Computed values

1. indium antimonide (InSb) [F-43m], O substituting for Sb at an intrinsic stacking fault (ISF) on (111), charge +1, relative to its site in the bulk on the polar fault's lower-energy side: r2SCAN (VASP) (remark: not checked against measurements; the reference site may not be converged; uncertain by about 0.005 eV from the potential step across the fault) E_site (hexagonal stacking, 0.5 Å from the fault midplane toward the anion face) -0.052 eV, E_seg (hexagonal stacking, 3.3 Å from the fault midplane toward the cation face) -0.036 eV, relative energy of the site in a cubic-stacked layer 4.3 Å from the fault centre towards the anion-terminated face 0.014 eV, E_seg (cubic stacking, 7.1 Å from the fault midplane toward the cation face) 0.016 eV
2. copper (Cu) [Fm-3m], gallium as a solute on the (111) face, unreconstructed, with the A step (close-packed, with a square microfacet), on the vicinal (557) surface with terraces 12.4 Å wide, one Ga per 7.6 Å of step, relative to Ga in place of a top-layer Cu atom in the terrace's middle: PBEsol (remark: not checked against measurements; sensitive to the k-mesh) site energy E_site of an impurity substituting for a host Cu atom in the step-edge row -0.04 eV, substitutional site energy at a surface-layer Cu position at the step bottom 0.17 eV, site energy of the solute adsorbed at the step, with a bulk reservoir for the extra copper atom 0.21 eV, site energy as a terrace adatom (extra Cu atom referenced to the bulk) 0.93 eV
3. aluminum antimonide (AlSb) [F-43m], interstitial lithium at an intrinsic stacking fault on the (111) plane, charge +1, relative to its lowest site in the bulk on the polar fault's lower-energy side: HSE06 on r2SCAN geometries (VASP) (remark: not checked against measurements; uncertain by about 0.005 eV from the potential step across the fault) site energy at 1.7 Å from the fault center toward the cation face, next to 3 Al and 3 Sb -0.012 eV
4. scandium trialuminide (Al3Sc) [Pm-3m], Ni substituting for Sc at the (111) antiphase boundary, with a shift of 1/2[1-10], relative to its site in the bulk: r2SCAN (VASP) (remark: not checked against measurements; the reference site may not be converged; a lower structure may be missing) segregation energy at a site with 11 aluminum and 1 scandium neighbours, 1.2 Å from the fault centre -0.562 eV, site energy ΔE for 12-fold Al coordination, 3.5 Å from the central plane of the planar defect -0.065 eV, site energy ΔE for 12-fold Al coordination, 5.9 Å from the central plane of the planar defect 0.050 eV, site energy ΔE for 12-fold Al coordination, 8.3 Å from the central plane of the planar defect -0.066 eV
5. aluminum (Al) [Fm-3m], B in an interstitial site at the coherent twin boundary with (111) twin plane, relative to its lowest site in the bulk: r2SCAN (VASP) (remark: not checked against measurements) site energy ΔE for 6-fold Al coordination, 1.2 Å from the central plane of the planar defect -0.240 eV, site energy ΔE for 6-fold Al coordination, 3.5 Å from the central plane of the planar defect -0.003 eV
6. carbon (C) [Fd-3m], interstitial sodium at an intrinsic stacking fault on the (111) plane, charge +1, relative to its lowest site in the bulk: HSE06 on r2SCAN geometries (VASP) (remark: not checked against measurements) site energy ΔE for 6-fold C coordination, 1.0 Å from the central plane of the planar defect -3.124 eV
7. tungsten (W) [Im-3m], manganese as a solute on the (110) face, unreconstructed, with the step along [1-11], on the vicinal (5 4 -1) surface with terraces 11.6 Å wide, one Mn per 8.2 Å of step, relative to Mn in place of a top-layer W atom in the terrace's middle: r2SCAN+rVV10 on rescaled PBEsol geometries (remark: not checked against measurements; a single point with large forces left, so relaxing it would change the energy; relaxed with another moment than this method's) site energy E_site of an impurity substituting for a host W atom in the step-edge row -0.27 eV, substitutional site energy at a surface-layer W position at the step bottom 0.59 eV, site energy of the solute adsorbed at the step, with a bulk reservoir for the extra tungsten atom -0.50 eV, site energy as a terrace adatom (extra W atom referenced to the bulk) 0.20 eV
8. Au [Fm-3m], Se on Au's site at the coherent twin boundary on (111), relative to its site in the bulk: RPBE on rescaled r2SCAN geometries (VASP) (remark: not checked against measurements; a lower structure may be missing) segregation energy in a hexagonally stacked layer 0.0 Å from the fault centre -0.035 eV, site energy ΔE in a cubic (ABC) stacking environment, 2.4 Å from the central plane of the planar defect -0.037 eV